melt-quenched amorphous InGaZnO<sub>4</sub> (quench rate 270 K/ps), In atom (with a share of the trapped electrons; neighbours O at 2.09, 2.22, 2.27, 2.39 and 2.43 Å; nearest metal In at 2.84 Å; 3.17 Å from the defect) at interstitial H (charge -1; as a hydroxyl; nearest metals Ga at 2.3 Å, Ga at 2.3 Å, Zn at 2.4 Å, Zn at 2.5 Å and In at 3.2 Å) by LAK ΔSCF on r2SCAN geometries (remark: not checked against measurements; a learned potential made the glass; metals trap two of the electrons, and in HSE06 such forms are almost never as stable as charge +1; includes a lasting rearrangement of the glass; without the cell's charged background, about 0.2 eV higher per unit of positive charge) => In 3d XPS binding energy shift vs. the mean over In atoms in the defect-free film -0.30 eV
amorphous SiO<sub>2</sub> with a surface OH density of 4.1 nm⁻², band of the symmetric C-H stretch of CH3 bonded to N (3 modes per cell) at the reacting site before the step O-H* + O-Hf(NEtMe)3* → (O)2Hf(NEtMe)2* + HNEtMe (earlier: Hf(NEtMe)4 binds at O-H and loses NEtMe as HNEtMe), cell area 1.5 nm² by r2SCAN+rVV10 (remark: such values missed their lab check in r2SCAN+rVV10; one small patch, and a learned potential made the glass) => min. harmonic freq. in the band 2942 1/cm, harmonic wavenumber of the highest mode in the band 2955 1/cm
a-HfO<sub>2</sub> (6.7 OH/nm²), reaction [C4H10O3P]* + Ru(tmm)(CO)3 → [C4H10O3P]Ru(tmm)(CO)2* + CO (Ru(tmm)(CO)3 = tricarbonyl(trimethylenemethane)ruthenium) at a full inhibitor layer of butylphosphonic acid (bound by BuPO3H2 + OH* → PC4H10O3* + H2O; 3.3 per nm²), less one molecule per cell,, 1.19 nm² supercell, gas pressure 10 Pa by transition-state theory on optB88-vdW//r2SCAN+rVV10 (remark: not checked against measurements; an unconfirmed saddle; one patch of a glass that a learned potential made; the separated products may be too high; with estimated vibrations) => log10 of the site-normalized net reaction rate in s⁻¹ at 150 °C, with competing channels neglected -10.1, log10 of the site-normalized net reaction rate in s⁻¹ at 250 °C, with competing channels neglected -8.2, log10 of the site-normalized net reaction rate in s⁻¹ at 350 °C, with competing channels neglected -7.0